| formula | space group | theory | remark | result |
|---|---|---|---|---|
| BiThSb | P4/nmm, tetragonal | r2SCAN meta-GGA | - | principal plasma energy ratio ħω_p,mid/ħω_p,max 1; solar absorptance αs (flat surface) 48 %; plasmonic figure of merit −ε′/ε″ at 1550 nm 0.50; reflectance at 1550 nm 66 %; polarization contrast in reflectance at 1550 nm 30 points |
| Y3CSb | P4/mbm | r2SCAN meta-GGA | - | principal plasma energy ratio ħω_p,mid/ħω_p,max 0.84; solar absorptance αs (flat surface) 54 %; plasmonic figure of merit −ε′/ε″ at 1550 nm 0.00; reflectance at 1550 nm 50 %; polarization contrast in reflectance at 1550 nm 5 points |
| Pb3NiHo5 | P6_3/mcm, hexagonal | r2SCAN meta-GGA | - | principal plasma energy ratio ħω_p,mid/ħω_p,max 0.58; solar absorptance αs (flat surface) 48 %; visible light transmission (VLT) at 10 nm film thickness 29 %; plasmonic figure of merit −ε′/ε″ at 300 nm 0.00; reflectance at 300 nm 43 %; polarization contrast in reflectance at 300 nm 1 points |
| Ni3Fe4 | I4/mmm, tetragonal | r2SCAN meta-GGA | - | principal plasma energy ratio ħω_p,mid/ħω_p,max 1; solar absorptance αs (flat surface) 35 %; visible light transmission (VLT) at 10 nm film thickness 18 %; plasmonic figure of merit −ε′/ε″ at 633 nm 0.10; reflectance at 633 nm 59 %; polarization contrast in reflectance at 633 nm 4 points |
| η2-AlCu | C2/m, monoclinic | r2SCAN meta-GGA | - | principal plasma energy ratio ħω_p,mid/ħω_p,max 1; solar absorptance αs (flat surface) 35 %; visible light transmission (VLT) at 10 nm film thickness 19 %; plasmonic figure of merit −ε′/ε″ at 633 nm 0.00; reflectance at 633 nm 50 %; polarization contrast in reflectance at 633 nm 4 points |
| Zr3O | P6_322, hexagonal | r2SCAN meta-GGA | - | principal plasma energy ratio ħω_p,mid/ħω_p,max 0.56; solar absorptance αs (flat surface) 45 %; visible light transmission (VLT) at 200 nm film thickness 0.00 %; plasmonic figure of merit −ε′/ε″ at 555 nm 0.00; reflectance at 555 nm 54 %; polarization contrast in reflectance at 555 nm 2 points |
| Nb3Bi | Pm-3n | r2SCAN meta-GGA | - | principal plasma energy ratio ħω_p,mid/ħω_p,max 1; solar absorptance αs (flat surface) 40 %; visible light transmission (VLT) at 10 nm film thickness 14 %; plasmonic figure of merit −ε′/ε″ at 633 nm 0.00; reflectance at 633 nm 57 %; polarization contrast in reflectance at 633 nm 0 points |
| Bi3Ga4As | P-43m, cubic | r2SCAN+rVV10 | only rough, in a semimetal | principal plasma energy ratio ħω_p,mid/ħω_p,max 1 |
| Sn4TcSc | I4/mcm, tetragonal | r2SCAN meta-GGA | - | principal plasma energy ratio ħω_p,mid/ħω_p,max 0.63; solar absorptance αs (flat surface) 45 %; visible light transmission (VLT) at 200 nm film thickness 0.00 %; plasmonic figure of merit −ε′/ε″ at 555 nm 0.00; reflectance at 555 nm 57 %; polarization contrast in reflectance at 555 nm 7 points |
| InTa3 | Pm-3n, cubic | r2SCAN meta-GGA | - | principal plasma energy ratio ħω_p,mid/ħω_p,max 1; solar absorptance αs (flat surface) 41 %; visible light transmission (VLT) at 10 nm film thickness 17 %; plasmonic figure of merit −ε′/ε″ at 633 nm 0.00; reflectance at 633 nm 58 %; polarization contrast in reflectance at 633 nm 0 points |
| cubic MoBaO3 | - | r2SCAN meta-GGA | - | principal plasma energy ratio ħω_p,mid/ħω_p,max 0.37; solar absorptance αs (flat surface) 51 %; visible light transmission (VLT) at 10 nm film thickness 75 %; plasmonic figure of merit −ε′/ε″ at 633 nm 1.05; reflectance at 633 nm 61 %; color coordinate difference a* − b* -74.5 |
| CuPtBa6 | Amm2, orthorhombic | r2SCAN meta-GGA | - | principal plasma energy ratio ħω_p,mid/ħω_p,max 0.95; solar absorptance αs (flat surface) 44 %; visible light transmission (VLT) at 200 nm film thickness 0.00 %; plasmonic figure of merit −ε′/ε″ at 555 nm 0.65; reflectance at 555 nm 54 %; polarization contrast in reflectance at 555 nm 8 points |
| Sr2Nb5O9 | P4/mmm | r2SCAN meta-GGA | - | principal plasma energy ratio ħω_p,mid/ħω_p,max 1; solar absorptance αs (flat surface) 61 %; visible light transmission (VLT) at 10 nm film thickness 50 %; plasmonic figure of merit −ε′/ε″ at 633 nm 0.00; reflectance at 633 nm 32 %; polarization contrast in reflectance at 633 nm 13 points |
| Ir8YSr3 | P-4m2, tetragonal | r2SCAN meta-GGA | - | principal plasma energy ratio ħω_p,mid/ħω_p,max 1; solar absorptance αs (flat surface) 33 %; visible light transmission (VLT) at 10 nm film thickness 16 %; plasmonic figure of merit −ε′/ε″ at 633 nm 0.47; reflectance at 633 nm 70 %; polarization contrast in reflectance at 633 nm 1 points |
| AlHoGe | Cmcm, orthorhombic | r2SCAN meta-GGA | - | principal plasma energy ratio ħω_p,mid/ħω_p,max 0.87; solar absorptance αs (flat surface) 45 %; visible light transmission (VLT) at 10 nm film thickness 21 %; plasmonic figure of merit −ε′/ε″ at 633 nm 0.00; reflectance at 633 nm 56 %; polarization contrast in reflectance at 633 nm 10 points |
| HgSb2 | I4_122, tetragonal | r2SCAN+rVV10 | - | principal plasma energy ratio ħω_p,mid/ħω_p,max 0.82; solar absorptance αs (flat surface) 45 %; visible light transmission (VLT) at 10 nm film thickness 18 %; plasmonic figure of merit −ε′/ε″ at 532 nm 0.00; reflectance at 532 nm 56 %; polarization contrast in reflectance at 532 nm 13 points |
| Ca3RhC4 | C2/m | r2SCAN meta-GGA | - | principal plasma energy ratio ħω_p,mid/ħω_p,max 0.98; solar absorptance αs (flat surface) 69 %; visible light transmission (VLT) at 10 nm film thickness 53 %; plasmonic figure of merit −ε′/ε″ at 633 nm 0.00; reflectance at 633 nm 26 %; polarization contrast in reflectance at 633 nm 10 points |
| U2Co3Si | P63/mmc | r2SCAN meta-GGA | - | principal plasma energy ratio ħω_p,mid/ħω_p,max 0.57; solar absorptance αs (flat surface) 38 %; visible light transmission (VLT) at 10 nm film thickness 13 %; plasmonic figure of merit −ε′/ε″ at 633 nm 0.00; reflectance at 633 nm 63 %; polarization contrast in reflectance at 633 nm 4 points |
| TaRhGe | Pnma | r2SCAN meta-GGA | - | principal plasma energy ratio ħω_p,mid/ħω_p,max 0.85; solar absorptance αs (flat surface) 44 %; visible light transmission (VLT) at 200 nm film thickness 0.00 %; plasmonic figure of merit −ε′/ε″ at 555 nm 0.00; reflectance at 555 nm 54 %; polarization contrast in reflectance at 555 nm 11 points |
| ordered HgGe0.5Si0.5Sb2 | I-4, tetragonal | r2SCAN meta-GGA | only rough, in a semimetal | principal plasma energy ratio ħω_p,mid/ħω_p,max 0.88 |
| ZnNi2Ba2 | R-3m, rhombohedral | r2SCAN+rVV10 | - | principal plasma energy ratio ħω_p,mid/ħω_p,max 1; solar absorptance αs (flat surface) 47 %; visible light transmission (VLT) at 10 nm film thickness 38 %; plasmonic figure of merit −ε′/ε″ at 633 nm 0.00; reflectance at 633 nm 47 %; polarization contrast in reflectance at 633 nm 18 points |
| TbZnSn | P63/mmc | r2SCAN meta-GGA | - | principal plasma energy ratio ħω_p,mid/ħω_p,max 1; solar absorptance αs (flat surface) 48 %; visible light transmission (VLT) at 10 nm film thickness 21 %; plasmonic figure of merit −ε′/ε″ at 800 nm 0.00; reflectance at 800 nm 54 %; polarization contrast in reflectance at 800 nm 5 points |
| Ti3MgN4 | Cmmm, orthorhombic | r2SCAN meta-GGA | - | principal plasma energy ratio ħω_p,mid/ħω_p,max 1; solar absorptance αs (flat surface) 49 %; visible light transmission (VLT) at 10 nm film thickness 68 %; plasmonic figure of merit −ε′/ε″ at 633 nm 0.00; reflectance at 633 nm 17 %; polarization contrast in reflectance at 633 nm 10 points |
| InCd3Ba2 | Cm, monoclinic | r2SCAN+rVV10 | - | principal plasma energy ratio ħω_p,mid/ħω_p,max 0.94; solar absorptance αs (flat surface) 42 %; visible light transmission (VLT) at 200 nm film thickness 0.00 %; plasmonic figure of merit −ε′/ε″ at 555 nm 0.44; reflectance at 555 nm 55 %; polarization contrast in reflectance at 555 nm 15 points |
| Ti4CO | I4_1md, tetragonal | r2SCAN meta-GGA | - | principal plasma energy ratio ħω_p,mid/ħω_p,max 0.67; solar absorptance αs (flat surface) 47 %; visible light transmission (VLT) at 200 nm film thickness 0.00 %; plasmonic figure of merit −ε′/ε″ at 555 nm 0.00; reflectance at 555 nm 50 %; polarization contrast in reflectance at 555 nm 9 points |
| Mn2ZnTe4 | Fd-3m, cubic | r2SCAN meta-GGA | - | principal plasma energy ratio ħω_p,mid/ħω_p,max 1; solar absorptance αs (flat surface) 60 %; visible light transmission (VLT) at 10 nm film thickness 54 %; plasmonic figure of merit −ε′/ε″ at 532 nm 0.00; reflectance at 532 nm 28 %; polarization contrast in reflectance at 532 nm 0 points |
| Ta3SiN | Cmcm, orthorhombic | r2SCAN meta-GGA | - | principal plasma energy ratio ħω_p,mid/ħω_p,max 0.63; solar absorptance αs (flat surface) 39 %; visible light transmission (VLT) at 10 nm film thickness 22 %; plasmonic figure of merit −ε′/ε″ at 532 nm 0.00; reflectance at 532 nm 51 %; polarization contrast in reflectance at 532 nm 11 points |
| IrAuTe4 | P2/m, monoclinic | r2SCAN meta-GGA | only rough, in a semimetal | principal plasma energy ratio ħω_p,mid/ħω_p,max 0.94 |
| VCr2Te4 | C2/m, monoclinic | r2SCAN+rVV10 | - | principal plasma energy ratio ħω_p,mid/ħω_p,max 0.94; solar absorptance αs (flat surface) 62 %; visible light transmission (VLT) at 10 nm film thickness 44 %; plasmonic figure of merit −ε′/ε″ at 633 nm 0.00; reflectance at 633 nm 35 %; polarization contrast in reflectance at 633 nm 3 points |
| ordered V5Ge1.5Si1.5 | Fmm2, orthorhombic | r2SCAN meta-GGA | - | principal plasma energy ratio ħω_p,mid/ħω_p,max 1; solar absorptance αs (flat surface) 43 %; visible light transmission (VLT) at 10 nm film thickness 20 %; plasmonic figure of merit −ε′/ε″ at 800 nm 0.00; reflectance at 800 nm 58 %; polarization contrast in reflectance at 800 nm 3 points |
| ScLuO2 | R-3m, rhombohedral | r2SCAN meta-GGA | only rough, in a semimetal | principal plasma energy ratio ħω_p,mid/ħω_p,max 1 |
| D03 Ta3W | Fm-3m | r2SCAN meta-GGA | - | principal plasma energy ratio ħω_p,mid/ħω_p,max 1; solar absorptance αs (flat surface) 34 %; visible light transmission (VLT) at 200 nm film thickness 0.00 %; plasmonic figure of merit −ε′/ε″ at 555 nm 0.00; reflectance at 555 nm 45 %; polarization contrast in reflectance at 555 nm 0 points |